compound  symmetry  case  theory  result
TaNbS5  I4mm  at 1 GPa  GGA-PBEsol  a 6.427 Å; length of lattice vector c 11.17 Å; crystal density 3.125 g/cm^3; mean NN distance 2.299 Å; minimum first-shell distance around S 2.250 Å; longest S–neighbour distance in the first coordination sphere 2.337 Å
titanium tin sulfide (TiSnS₄)  Imma  -0.75% biaxial strain in the (100) plane  GGA-PBE  a 7.003 Å; unit-cell parameter b 7.379 Å; length of lattice vector c 10.31 Å; crystal density 3.677 g/cm^3; mean NN distance 2.479 Å; minimum first-shell distance around S 2.443 Å